## a-SiO₂ terminated by OH at an areal density of 4.1 nm⁻², band of the bend of OH bonded to Si (the lower in wavenumber of 2 such; 2 modes per cell) at the reacting site before the step O-H* + O-HfBr3* → (O)2HfBr2* + HBr (earlier: HfBr4 binds at O-H and loses Br as HBr), A_cell = 1.5 nm²
rev-vdW-DF2 results
remark: not checked against measurements; one small patch, and a learned potential made the glass
infrared intensity (per cell, field normal to the surface): 15 km/mol

## a-In–Ga–Zn–O with cation ratio In:Ga:Zn = 2:1:3, In atom (with a share of the trapped electrons; neighbours O at 2.17, 2.31, 2.37 and 2.47 Å; nearest metal Zn at 3.21 Å; 1.79 Å from the defect) at an O vacancy with one H 2.6 Å away (charge -1; as H on metal; the missing O was bonded to 3 In and 1 Zn; the metals nearest to the vacant site are In at 1.8 Å, Zn at 2.3 Å, In at 2.3 Å, In at 2.6 Å and Zn at 2.8 Å)
LAK on r2SCAN geometries results
remark: such values missed their lab check, which had only other elements; a learned potential made the glass; it may ionize in a larger cell; metals trap two of the electrons, and in HSE06 such forms are almost never as stable as charge +1
quadrupole coupling C_Q of ¹¹⁵In: -315 MHz
field-gradient asymmetry η: 0.16

## wurtzite aluminium nitride, O–Y complex (O_N–Y_Al), charge 0, spin 1/2, about C1 symmetry, nucleus: Al with 4 N at 1.86 to 1.90 Å, 3.09 Å from the atom with the most spin
r2SCAN on HSE06 geometries results
remark: this charge is never the stable one; the isotropic part lacks core polarization
isotropic ²⁷Al hyperfine coupling a: 37.2 MHz
axial ²⁷Al hyperfine coupling b (A∥ = a + 2b): 2.21 MHz

## F-terminated amorphous HfO₂ (6.7 F nm⁻²), C atom (bonded to 3 H and Ga; C-Ga 1.99 Å) of intact adsorbed GaMe3, surface coverage 0.84 nm⁻²
HSE06 ΔSCF on r2SCAN+rVV10 geometries results
remark: not checked against measurements; one small patch, and a learned potential made the glass; the surface is metastable, as it has a lower form
core-level C 1s binding-energy shift (relative to C bonded to 3 H and Ga in gaseous GaMe3): -0.38 eV

## the reaction Rh(MeCp)(chd)* → Rh(cyclo[C(CH2)CHCHCHCH])(chd)* + H* on Rh(100), chd: 1,3-cyclohexadiene
harmonic transition-state theory on r2SCAN+rVV10//rev-vdW-DF2 results
remark: the same calculation in rev-vdW-DF2 missed its lab check on barriers
log10 of the reaction probability per collision from the gas (300 °C): 0.0

## adsorption of MoO₂Cl₂ on fluorinated wurtzite ZnO(0001) carrying 5.6 bridging F per square nanometre, associative (non-dissociative) adsorption at 0.92 nm⁻²
r2SCAN+rVV10 results
remark: not checked against measurements; the slab has an unscreened polarization field; a bond of the surface opens
adsorption energy (negative if bound): -2.19 eV

## InAl₃P₄ [#215], Al-site W (W_Al), ordered compound, μ_i set to the pure elements
r2SCAN with HSE06 band edges results
remark: not checked against measurements
formation energy with Fermi level in mid gap: 3.40 eV
most stable charge with Fermi level in mid gap: 1 e

## [Ce(C₆H₄O₂)₂(C₆H₅O₂)(OH)]³⁻(aq), roughly octahedral, doublet, ligand bound by 5 phenolic O, protonated at phenolic O; ligand, in any protonation state: catecholate
ωB97M-V/SMD//B3LYP-D4 with no outer waters results
lowest Wiberg bond order from Ce to the ligand's phenolic O: 0.41
highest Wiberg bond order from Ce to the ligand's phenolic O: 0.49
Wiberg bond order from Ce to hydroxide: 0.71

## polar orthorhombic (Pca21) HfO2 with Sr on 6.25% of the cation sites and compensating vacancies on 3.12% of the O sites, (111) film at 0% biaxial strain, one quasi-random Hf30Sr2O62 cell, uniform polarization reversal with the polar and spacer layers swapping roles
r2SCAN+rVV10 results
mean travel of the anions relative to the cations: 0.514 Å
effective charge of an anion over its travel: -1.95 e

## quartz-type germanium oxide, vacancy–H complex (V_Ge–Hᵢ), charge 0, C1 symmetry, atom: the defect's O, with 1 O and 1 Ge as neighbours
r2SCAN results
bond angle O-O-Ge: 113 degrees

## F/Si(100)-(2×1) with F-Si-Si-F dimers, etch step (*Si)2(*SiF)SiF + CF3(g) → (*Si)(*SiF)SiF(CF3) + *Si• (CF3• breaking the Si-Si back bond), 1.18 nm² slab model
HSE06-D3(BJ)//r2SCAN+rVV10 results
remark: its k-points omit Γ, so the gap may be too wide
calculated gap of the thin slab with its surface states (before the step): 1.88 eV
highest occupied level of the slab (before the step, relative to vacuum): -7.13 eV
lowest unoccupied level of the slab (before the step, relative to vacuum): -5.25 eV
calculated gap of the thin slab with its surface states (at the transition state): 1.50 eV
calculated gap of the thin slab with its surface states (with the products adsorbed): 0.86 eV

## pyridine adsorbed on amorphous Si3N4 with 4.3 F and 4.3 NH per nm², associative (non-dissociative) adsorption at 0.86 nm⁻²
HSE06-D3//r2SCAN+rVV10 results
remark: not checked against measurements; one small patch, and a learned potential made the glass; the surface is metastable, as it has a lower form
adsorption energy (negative if bound): -1.00 eV

## α-AlF3(01-12) with one added AlF3 unit, reaction Al(dmae)3* → Al(dmae)3(g) (dmae = 2-dimethylaminoethoxide) at the added Al atom (originally bonded to 5 F), 1.92 nm² cell
RPBE//r2SCAN+rVV10 results
remark: not checked against measurements
desorption energy of the etch product: 0.63 eV

## Ge(100)-(2×1), with one SH and one H on each dimer, and every SH on the same side of the row, band of the Ge-H stretch of GeH bonded to three Ge (4 modes per cell) at the reacting site before the step S-H* + HfCl4 → S-HfCl3* + HCl, 1.3 nm² cell
PBEsol results
remark: not checked against measurements; rough, from few k-points
infrared intensity (per cell, summed over both in-plane directions): 180 km/mol

## (2×2)-O_fcc/Ir(111) at θ_O = 0.25, N atom (in C2H7NSi; bonded to 2 C and Si, and to Ir of the surface) of reacted SiH3(NMe2) (split into C2H7NSi (on Ir and O), H (on Ir) and OH (with O from the slab, with no bond to the surface)), surface coverage 0.98 nm⁻²
r2SCAN ΔSCF on r2SCAN+rVV10 geometries results
remark: not checked against measurements; other products may be lower
core-level N 1s binding-energy shift (relative to N bonded to 2 C and Si in gaseous SiH3(NMe2), after adding the adsorbate-free surface's work function): -0.02 eV
initial-state part of the N 1s shift (relative to N bonded to 2 C and Si in gaseous SiH3(NMe2), after adding the adsorbate-free surface's work function): 2.96 eV
final-state (screening) part of the N 1s shift (relative to N bonded to 2 C and Si in gaseous SiH3(NMe2), after adding the adsorbate-free surface's work function): -2.98 eV

## dissociation of SiH₃CH₃* into CH₃* and SiH₃* on the Co/Si-terminated CoSi(100) surface precovered with 13.7 Si atoms per nm², lateral cell area: 1.17 nm²
optB88-vdW//rev-vdW-DF2 results
remark: the same calculation in rev-vdW-DF2 missed its lab check on clean surfaces' barriers
activation barrier from the adsorbed reactant: 1.86 eV
reverse activation barrier from the separately adsorbed products: 2.97 eV
energy of the transition state relative to the gas-phase reactant: 1.44 eV